Simulation summary

When an In atom (bonded to 6 O; to 5 O without the defect; 2.55 Å from the defect) at interstitial H (charge +1; as a hydroxyl; nearest metals Ga at 2.3 Å, In at 2.6 Å, In at 2.6 Å, Ga at 2.7 Å and Ga at 2.7 Å) in amorphous In-Ga oxide (In:Ga = 1:2) is calculated with r2SCAN meta-GGA (remark: such values missed their lab check, which had only other elements; a learned potential made the glass; the sign means little, as η is near 1), the ¹¹⁵In quadrupolar coupling constant C_Q is -235 MHz and the quadrupolar asymmetry parameter ηQ is 0.98.

When the reaction Br(g) → Br(surface) on Br adsorbed on clean Al(100), coverage 0.8 nm⁻² (A = 1.27 nm² per surface cell) is calculated with rev-vdW-DF2//r²SCAN+rVV10 (remark: r2SCAN+rVV10 missed its lab check), the mean differential reaction energy over the range from zero to this coverage is -2.99 eV.

We ran DFT (PBEsol) on non-polar orthorhombic (Pbcn) ZrO2 with S on 6.25% of the anion sites (stress-free, Zr32O60S4 cell) (remark: not checked against measurements) and found that its short lattice constant of the pseudocubic cell is 5.076 Å, its length of the middle pseudocubic axis is 5.241 Å and its longest edge of the pseudocubic cell is 5.644 Å.

When interstitial Li in NbB2 (P6/mmm) is calculated with PBEsol on r²SCAN geometries (remark: not checked against measurements; it pushes an atom of B off its site), the E_sol(Li) vs. bulk Li is 6.37 eV.

When the band of the antisymmetric deformation of CH3 bonded to O (2 modes per cell) at the reacting site before the step OMe* + H* → MeOH (earlier: MeOH dissociates at a bond to H) on bare (111)-oriented Ir (A_cell = 1.0 nm²) is calculated with r²SCAN+rVV10 (remark: such values missed their lab check in r2SCAN+rVV10), the intensity-weighted harmonic frequency ΣI_iω_i/ΣI_i is 1407 1/cm and the ν̃_harm with H replaced by ²H is 1018 1/cm.

When one B atom on a free-standing trigonal-prismatic (1H) WS2 monolayer with one missing S in each face at the closest possible spacing (at the landing position) is calculated with RPBE-D3(0) on r²SCAN+rVV10 geometries, the M_tot (spin) is 1 μ_B.

We ran LAK on r²SCAN geometries on an In atom (bonded to 5 O at 2.11 to 2.23 Å) in a-InGaZnO (In:Ga:Zn = 1:4:1) (non-defective cell, melt-quench realization 4) (remark: such values missed their lab check, which had only other elements; a learned potential made the glass) and found that its ¹¹⁵In quadrupolar coupling constant C_Q is -147 MHz.

We ran ωB97M-V/SMD//B3LYP-D4 on the aqueous oxidation of the Ge-Ge bond of GeH2-Ge on an edge of a ten-atom cage cut from germanium and capped with H, as on a (100) face (a cluster model of germanium) by H2O2 (one-step oxidation pathway at c_etchant = 1 M, model with 3 additional explicit H₂O) (remark: this method missed its lab check; probably too high, as this functional overestimates saddles with a long O-O bond) and found that its free-energy barrier relative to infinitely separated reactants, 2 Ge-O bonds form, Ge-Ge breaks, O-O breaks, H transfer, 25 °C is 172.7 kJ mol⁻¹.